Computed values

compound  symmetry  system  theory  remark  result
interstitial Na in amorphous NbN  -  initial guess: largest voids, structure relaxed, mean across sites  r2SCAN  this method missed its lab check; a learned potential made the glass; an estimate, as the glass settled further at some sites; the glass settled further at some sites; single hops understate the barrier to diffusion  saddle-point solution energy of the lowest-barrier hop vs. bulk Na 2.75 eV
hydroxylated m-HfO2(-111) slab with 2.3 singly coordinated and 2.3 bridge-bonded OH groups per nm² of surface  -  surface O atom (bonded to 2 Hf, and to Zn of the adsorbate; 0.7 Å below the adsorbate-free surface's top heavy atom) beside the adsorbed product of the step O-ZnEt* + H2O → O-Zn(OH)* + C2H6 (earlier: ZnEt2 binds at O-H and loses Et as C2H6), θ = 0.76 nm⁻²  r2SCAN+rVV10  the product may have lower forms  shortest O-Hf bond distance 1.99 Å; largest bond length d(O–Hf) 2.15 Å; surface–adsorbate O–Zn bond length 1.90 Å
H/Ge(111) at a coverage of one H on every top-layer Ge atom  -  etch step (*Ge)SiF3 + HF(g) + H2O(g) → *GeH + H2O(g) + SiF4(g) (HF breaking the last Si-Ge back bond, with H2O as the proton's relay), A_cell = 1.25 nm²  HSE06-D3(BJ)//r2SCAN+rVV10  its k-points omit Γ, so the gap may be too wide  computed band gap of the thin slab before the reaction step, including surface states 1.82 eV; E_HOMO (slab, before reaction, vs. vacuum) -5.27 eV; lowest unoccupied level of the slab relative to the vacuum level before reaction -3.45 eV
splitting of SiClCH2CHCH2* into CH2CHCH2* + SiCl* on the mixed cobalt/silicon-terminated CoSi2(110) surface  -  -  harmonic transition-state theory on rev-vdW-DF2  this method missed its lab check on barriers; a lower minimum than the products' lies just after the saddle  log10 of the reverse rate constant in s⁻¹ at 300 °C, per site at unit coverages 3.3
an extra W atom in organosilicate glass (SiCOH) with two methyl groups to three Si  -  charge 0, mean over cells' lowest sites  r2SCAN  the glass is a bond-switching model  Bader charge of W 1.71 e; total magnetic moment 0.5 μ_B
substitutional Mg at the Ga dangling-bond site (three N neighbours) near the interface between SiO2 and the polar faces of Al0.25Ga0.75N  -  in Al0.25Ga0.75N, 0.6 Å from the metal-polar Al0.25Ga0.75N(0001)/SiO2 interface (no. 1)  HSE06  one site in one model; this method missed its lab check  14N isotropic hyperfine interaction at the main spin-bearing atom, charge state +1 32.1 MHz
the gas-phase ligand exchange Al(C2H5)2Cl + Zn(C2H5)2 → Al(C2H5)3 + Zn(C2H5)Cl  -  -  ωB97X-D3(BJ)  -  ΔS of reaction at 1 bar and 298 K -6.9 J/(mol K); vibrational zero-point term in ΔrH -1.2 kJ/mol
SiO2 on the Si3N4 substrate  -  Si atom (bonded to 1 O at 1.62 Å and 3 N at 1.73 to 1.79 Å; bonded to the added O; 3.1 Å into the amorphous Si3N4 from the interface) at interstitial O (charge 0; 2.9 Å into the amorphous Si3N4 from the interface) in a stack  HSE06 ΔSCF  atoms' shifts narrowly missed their lab check; one small model of the interface; atoms move off their sites; the frozen core made Si's shifts 12% too large in test molecules  Si 2p chemical shift from the average binding energy in the bulk-like region of the amorphous Si3N4 in the absence of the defect 0.67 eV
the reaction Al(C2H5)3* → Al(C2H5)2* + C2H5* on Al-terminated RuAl(100) precovered with 1.9 chd per nm²  -  1.61 nm² cell, chd: 1,3-cyclohexadiene  harmonic transition-state theory on rev-vdW-DF2  this method missed its lab check on clean surfaces' barriers; the barrier may be too high, as the path starts above the reactants' lowest state; may be too fast, as any rise to the separated fragments isn't counted  log10 k_fwd (s⁻¹) at 200 °C 3.5; log10 k_fwd (s⁻¹) at 300 °C 5.3; log10 k_fwd (s⁻¹) at 400 °C 6.6; log₁₀ of the reaction probability per gas-surface collision at 300 °C, without blocking by the layer -0.6
amorphous Ga-Zn-O with Ga:Zn = 2:1  -  Ga atom (bonded to 4 O; 2.62 Å from the defect) at interstitial H (charge -1; as a hydroxyl; nearest metals Ga at 2.4 Å, Ga at 2.5 Å, Ga at 2.6 Å, Ga at 2.8 Å and Zn at 3.0 Å)  HSE06 on r2SCAN geometries  such values missed their lab check; a learned potential made the glass; metals trap two of the electrons; includes a lasting rearrangement of the glass  NQCC C_Q for Ga-71 -16.1 MHz
Mo  Im-3m  decohesion at a (100) layer of vanadium atoms substituting for molybdenum, V coverage 2.52 atoms nm⁻² or 1 per 4 primitive 1×1 cells, no net cell charge, cleavage through a 1.58 Å interlayer gap  PBEsol on rescaled r2SCAN geometries  the same calculation in r2SCAN missed its lab check; may be of another magnetic state  E_seg per V atom (bulk → relaxed cleavage surface, negative values weaken cohesion) 0.27 eV; relative change in relaxed work of separation with respect to the pure crystal 1.5 %
amorphous In-Ga-Zn oxide (In:Ga:Zn = 1:3:2)  -  O atom (neighbours Ga at 1.83 Å (which has 4 O), Ga at 1.85 Å (4 O), Zn at 1.96 Å (4 O)), defect-free, quenched sample 7, 1 eV broadening, energy scale calibrated to ZnO's measured peak  r2SCAN with half a core hole  such values missed their lab check; a learned potential made the glass  O K-edge absorption threshold (taken at a cross-section of 0.25 Mb) 532.96 eV; O K-edge XAS intensity-weighted average energy (IWAE, 528–548 eV) 539.23 eV; X-ray absorption peak energy Ep (O K edge, 1st of 2 peaks) 536.1 eV; O K-edge NEXAFS peak energy (2nd peak out of 2) 538.3 eV